Simulation summary

With PBEsol with a finer k-mesh on r2SCAN+rVV10 geometries, we obtain for a shorted capacitor of wurtzite Al0.67Sc0.33N (0001) between Pt(111) electrodes (8 cation planes thick, ordered alloy with zigzag chains of the rarer cation, fcc Pt strained to fit the film, single domain, with In in place of all the outermost cations at its top interface, at the top electrode) (remark: the same calculation in r2SCAN+rVV10 missed its lab check; a band edge is near the Fermi level in r2SCAN+rVV10, so carriers may spill into the film; an interface reacted; includes any change in the interface's bonding) a change in the interfacial barrier E_C − E_F on ferroelectric switching (P away from minus toward the electrode) of -0.77 eV.
With HSE06-D3//r2SCAN+rVV10, we obtain for MgCp2 adsorbed on bare hexagonal La2O3(0001) (coverage 0.83 per nm², intact) (remark: not checked against measurements; partly dissociated, with a bond stretched by over 18%) an adsorption energy, defined as E(adsorbate/surface) − E(surface) − E(free adsorbate) of -1.67 eV.
Calculations on the reaction N-H* + N-Ta(NH2)4* → (N)2Ta(NH2)3* + NH3 (condensation; following N-H* + TaCl5 → N-TaCl4* + HCl and then N-TaCl4* + NH3 → N-TaCl3(NH2)* + HCl and then N-TaCl3(NH2)* + NH3 → N-TaCl2(NH2)2* + HCl and then N-TaCl2(NH2)2* + NH3 → N-TaCl(NH2)3* + HCl and then N-TaCl(NH2)3* + NH3 → N-Ta(NH2)4* + HCl; the grafted Ta is bonded to one N of the surface) on AlN(10-10), with one NH2 on each top Al and one H on each top N (0.93 nm² cell) with r2SCAN+rVV10 (remark: not checked against measurements; a surface group had already gained or lost an atom, unlike in the equation; the starting fragment isn't quite the equation's) yield an energy needed to release the adsorbed product into the gas phase of 1.05 eV.
Calculations on the reaction Zr* + F* + HBr(g) → ZrBr* + HF(g) at the added Zr atom (originally bonded to 6 F) on β-ZrF4(100) with one ZrF4 adunit (1.54 nm² cell) with rev-vdW-DF2//r2SCAN+rVV10 (remark: not checked against measurements) yield a ligand-uptake reaction energy of 0.31 eV.
Calculations on the N_Se–Al_Zn pair in sphalerite ZnSe (charge 0, C3v symmetry, local vibrational mode: the 4th highest of 4, 2-fold degenerate) with r2SCAN yield a harmonic wavenumber ν̃ of 303 cm⁻¹.
Calculations on an O atom (bonded to C, and to Zn of the surface; accepting an H bond from O; one of 2 alike) of intact adsorbed CO2 on hydroxylated wurtzite ZnO(0001), with 5.6 bridging OH per nm² (coverage 0.92 per nm²) with HSE06 ΔSCF on r2SCAN+rVV10 geometries (remark: not checked against measurements; the slab has an unscreened polarization field; a bond of the surface opens) yield an O 1s binding energy shift relative to O bonded to C in gas-phase CO2 of -7.07 eV.
With r2SCAN, we obtain for an In atom (neighbours O at 2.05, 2.12, 2.18 and 2.19 Å; H at 1.72 Å; nearest metal In at 3.02 Å; 1.72 Å from the defect) at an O vacancy with one H 2.4 Å away (charge 0; as H on metal; the missing O was bonded to 3 In and 1 Ga; the metals nearest to the vacant site are Ga at 1.6 Å, In at 2.3 Å, In at 2.5 Å, In at 3.6 Å and Ga at 3.8 Å) in amorphous In-Ga-Zn oxide (In:Ga:Zn = 3:1:1) (remark: not checked against measurements; a learned potential made the glass; it may ionize in a larger cell; this method's Ga and In couplings were 30 to 70% too small in two measured radicals; the isotropic part lacks core polarization; this form is never the stable one in HSE06) a ¹¹⁵In hyperfine tensor average (A_xx + A_yy + A_zz)/3 of -126 MHz, a ¹¹⁵In hyperfine coupling tensor principal component (smallest in magnitude) of -112 MHz, a principal value of A(¹¹⁵In) with the second-largest magnitude of -131 MHz and a largest-magnitude principal value of the ¹¹⁵In hyperfine tensor of -136 MHz.
With r2SCAN+rVV10//rev-vdW-DF2, we obtain for the reaction Ir(MeCp)* → Ir* + (MeCp)* on Ir(100) (remark: this method puts whole depositions too far uphill) a surface reaction energy ΔE, each adsorbate in its own cell of -0.05 eV.
With r2SCAN ΔSCF on r2SCAN+rVV10 geometries, we obtain for an O atom (bonded to H and C, and to Si of the surface) of intact adsorbed iPrOH on buckled-dimer Si0.5Ge0.5(100)p(2×2) surface without adsorbates (coverage 0.82 per nm²) (remark: one random arrangement of the alloy) a BE(O 1s) relative to E_vac of the surface prior to adsorption (single-line experimental calibration) of 539.33 eV.
Calculations on gaseous LaCl(NEt2) (name: chloro(diethylamido)lanthanum) with ωB97M-V//ωB97X-D3(BJ) (remark: not checked against measurements) yield an AEA with rearrangement upon electron attachment of 0.86 eV.
Calculations on a surface Au atom (bonded to 9 Au, and to Si of the adsorbate; 0.2 Å above the adsorbate-free surface's top heavy atom) beside the adsorbed product of the step SiMe3(NMe2) → SiMe3* + NMe2* on clean Au(111) surface (coverage 0.86 per nm²) with r2SCAN+rVV10 (remark: the real surface's full reconstruction is left out; the product may have lower forms) yield a min. Au-Au bond distance of 2.86 Å, a d_max(Au–Au) of 3.07 Å and an Au(surface)-Si(adsorbate) bond distance of 2.40 Å.
Calculations on the point defect Ti_Al in ordered Ga0.5Al0.5Sb in P-4m2, no. 115 (an ordered alloy) with DD-RSH-CAM (remark: this method missed its lab check) yield a highest thermodynamically stable charge state of 0.00 e and a lowest stable net charge of -1 e.
With r2SCAN, we obtain for a Ga atom (bonded to 4 O at 1.83 to 1.89 Å) (the lower in coupling of 2 such) in amorphous In-Ga-Zn oxide (In:Ga:Zn = 1:3:2) (defect-free, quenched sample 8) (remark: such values missed their lab check; a learned potential made the glass) a ⁷¹Ga quadrupolar coupling constant C_Q of -7.7 MHz and a η (EFG) of 0.76.
Calculations on CH3N(CH3)CH2CH* → N(CH3)2* + CH2CH* on the Ni/Si-terminated NiSi(010) surface (b < a < c) with r2SCAN+rVV10//rev-vdW-DF2 (remark: the same calculation in rev-vdW-DF2 missed its lab check) yield an energy barrier for the surface reaction from the adsorbed initial state of 0.95 eV.
With rev-vdW-DF2//r2SCAN+rVV10, we obtain for the reaction H(surface) + HI(g) → I(surface) + H2(g) on Si(110):H, one H on each top Si atom, after substituting I for 4.8 H per nm² (1.25 nm² cell) (remark: r2SCAN+rVV10 missed its lab check on metals) a mean energy change of the reaction on going from zero to this coverage of -0.76 eV and an interval-averaged reaction energy (coverage from 2.4/nm² to the current coverage) of -0.64 eV.
With optB86b-vdW on r2SCAN geometries, we obtain for the point defect Ni_Rh in RhSi in Pnma, no. 62 (rich limits set by the pure elements or spontaneous vacancies, ignoring other compounds) (remark: not checked against measurements) a dissolution energy of Ni from bulk Ni (Rh-rich) of 0.66 eV and a dissolution energy of Ni from bulk Ni (Si-rich) of -0.91 eV.
Calculations on a Ga atom (bonded to 4 O at 1.82 to 1.84 Å) in amorphous In-Ga-Zn oxide (In:Ga:Zn = 2:1:3) (defect-free, quenched sample 5) with HSE06 on r2SCAN geometries (remark: such values missed their lab check; a learned potential made the glass; the sign means little, as η is near 1) yield a ⁷¹Ga quadrupolar coupling constant C_Q of 13.6 MHz.
Calculations on the reaction Rh(cod)(Cp)* → Rh(cod)* + (Cp)* on Rh(211) precovered with 7.9 O per nm² (1.78 nm² cell, cod: 1,5-cyclooctadiene) with harmonic transition-state theory on optB88-vdW//rev-vdW-DF2 (remark: the same calculation in rev-vdW-DF2 missed its lab check on clean surfaces' barriers; the layer rearranges into a higher form than its reference, and a lower one may exist; may be too fast, as any rise to the separated fragments isn't counted) yield a log10 of the reactive sticking probability at 300 °C, assuming no blocking by the layer of 0.0.
With rev-vdW-DF2, we obtain for the band of the Ga-O stretch of OH bonded to Ga (mixed with the bend of OH bonded to two Zn; the lower in wavenumber of 2 such; 2 modes per cell) at the reacting site before the step O-H* + MoO2Cl2 → O-MoO2Cl* + HCl on OH-terminated amorphous InGaZnO4 (6.9 OH nm⁻²) (1.2 nm² cell) (remark: such values missed their lab check in r2SCAN+rVV10; one small patch, and a learned potential made the glass) an intensity-weighted average harmonic wavenumber of 630 cm⁻¹.
With HSE06, we obtain for the point defect Hg_Mg in rock-salt MgO (net spin 0 μB at charge 0 and 1 μB at charge -1) (remark: such energies were too low in their lab check) a vertical defect-to-conduction-band transition energy, initial charge -1 of 2.15 eV and a vertical transition energy for radiative hole capture, initial charge state -1 of 4.39 eV.
With r2SCAN ΔSCF on HSE06 geometries, we obtain for an O atom (bonded to 3 Al at 1.79 to 1.96 Å and 1 Hf at 2.39 Å; 1.9 Å into the amorphous Al2O3 from the interface) in a stack of amorphous HfO2 on amorphous Al2O3 (remark: atoms' shifts narrowly missed their lab check; one small model of the interface) an oxygen 1s binding energy minus its average over the interior of the amorphous Al2O3 layer of 0.44 eV.
With HSE06, we obtain for the point defect N_O in WO3 in P2_1/c, no. 14 (on the 4e site with 2 W neighbours at a mean 1.97 Å) (remark: a charge may not be stable; the carriers may be the host's own; not checked against measurements) a highest thermodynamically stable charge state of 7 e.
Calculations on an ordered monolayer of the phosphonic acid C10H6F17O3P (R-PO(OH)2 → RPO3H* + ½ H2, R = 1H,1H,2H,2H-perfluorodecyl) on bare Ti(0001) surface (3.37 molecules per nm², 1 per cell) with optB88-vdW on rev-vdW-DF2 geometries (remark: not checked against measurements; r2SCAN+rVV10's magnetism here may be an artefact; noisy by about 0.05 eV) yield a bare-substrate work function of 4.58 eV.
Calculations on an O atom (neighbours Ga at 1.86 Å (which has 4 O), Ga at 1.91 Å (5 O), In at 2.17 Å (5 O)) in amorphous In-Ga-Zn oxide (In:Ga:Zn = 1:4:1) (defect-free, quenched sample 3, 1 eV broadening, energy scale calibrated to ZnO's measured peak) with LAK with a full core hole on r2SCAN geometries (remark: such values missed their lab check; a learned potential made the glass) yield a rising-edge energy at 0.25 Mb in the O K-edge absorption spectrum of 532.04 eV, a center of gravity of the O K-edge absorption from 528 to 548 eV of 538.81 eV, an oxygen K-edge absorption peak energy (1st of 5 peaks) of 534.8 eV, an O K-edge NEXAFS peak energy (2nd peak out of 5) of 538.2 eV, a position of the 3rd of 5 oxygen K-edge X-ray absorption peaks of 539.5 eV and an energy position of peak 4 of 5 in the O K-edge X-ray absorption near-edge structure of 540.8 eV.
With r2SCAN-D4//ωB97X-D3(BJ), we obtain for the gas-phase ion-pair formation e⁻ + S(NMe2)2 → S(NMe2)⁻ + NMe2⁺ (rearranged) + e⁻ (remark: not checked against measurements) a thermochemical threshold E_th(0 K) of 6.72 eV.
Calculations on the point defect Pb_B in Al7BN8 in Cm, no. 8 (an ordered alloy, in the growth that favours it most, with chemical potentials relative to the elements of 0 eV for Pb and -1.72 eV for B) with r2SCAN with HSE06 band edges (remark: the host itself is unstable; the chemical potentials are unsure; not converged with the cell's size; not checked against measurements) yield a formation energy (charge +1, Fermi level at VBM) of -0.89 eV, a formation energy (charge 0, Fermi level at VBM) of 1.89 eV, a formation energy (charge -1, Fermi level at VBM) of 4.84 eV and a formation energy for E_F in the middle of the band gap of 1.65 eV.
Calculations on the point defect Tc_Zr in monoclinic ZrO2 in P2_1/c, no. 14 (charge -3, spin 1, about C1 symmetry, nucleus: Tc with 4 O at 1.98 to 2.13 Å and 2 Zr at 2.71 to 2.75 Å, part of the defect and with the most spin) with PBEsol on HSE06 geometries (remark: not checked against measurements; this charge is never the stable one; the ground state is unsure) yield an e²qQ/h of ⁹⁹Tc of -23.8 MHz.
With r2SCAN on r2SCAN+rVV10 geometries, we obtain for a C atom (in CHFeO2; bonded to H and 2 O) of the adsorbed product of the step O-Fe(C5H5)* + HCOOH → O-Fe(O2CH)* + CpH (earlier: FeCp2 binds at O-H and loses Cp as CpH) on low-cristobalite SiO2 (101) facet terminated by single silanols at 4.9/nm² (coverage 0.61 per nm²) (remark: the product may have lower forms) a ground-state Bader charge of C of 1.67 e and a C local magnetic moment (spin part, ground state) of 0.01 μB.
Calculations on an ordered monolayer of the amine C6H7N (R-NH2 → RNH2*, R = phenyl) on unpassivated (110) face of rutile-structured GeO2 (3.74 molecules per nm², 2 per cell) with rev-vdW-DF2 (remark: sensitive to the slab's thickness; not every molecule is bonded to the surface) yield a ⟨N_bonds⟩ (molecule–surface) of 0.5 per molecule and a bond distance between the adsorbate N and the surface Ge of 2.10 Å.
With ωB97M-V/SMD//B3LYP-D4, we obtain for TS1 for Ti–O cleavage by HCl in the TiO2 cluster model Ti(OH)F2-OTi(OH)3 in aqueous solution (3 further explicit waters, etchant at 1 mol/L, its parts already together, a path on which the metal first binds the new group; at this point: Ti-Cl forms) (remark: the vibrations don't confirm a saddle) a Wiberg bond order between the central Ti and the leaving O of 0.42, an IAO charge on the central Ti atom of 1.47 e, a leaving-oxygen IAO charge of -0.77 e and a Wiberg bond index of the forming Ti–Cl bond of 0.08.
With r2SCAN, we obtain for Na-for-Ti substitution in amorphous TiB2 (mean over sites) (remark: a learned potential made the glass) a net atomic charge of Na from Bader analysis of 0.77 e, an atoms-in-molecules (AIM) volume of Na of 6.6 Å3, a magnetic moment per Na atom of 0 μB and a NN distance around Na of 2.35 Å.
With r2SCAN, we obtain for an O atom (bonded to 1 In and 2 Ga; 3.69 Å from the defect) at interstitial H (charge -1; as a hydroxyl; nearest metals Ga at 2.1 Å, Ga at 2.3 Å, In at 2.4 Å, Zn at 2.7 Å and Zn at 3.2 Å) in amorphous In-Ga-Zn oxide (In:Ga:Zn = 2:3:1) (remark: not checked against measurements; a learned potential made the glass; the structure isn't a minimum in HSE06; metals trap two of the electrons, and in HSE06 such forms are almost never as stable as charge +1; without the cell's charged background, about 0.2 eV higher per unit of positive charge; with the core hole its sign may differ) an initial-state ΔBE(O 1s) vs. the O mean in the defect-free film of 0.12 eV and a ΔE_B(O 1s, initial state) with respect to the same site in the defect-free cell of 0.01 eV.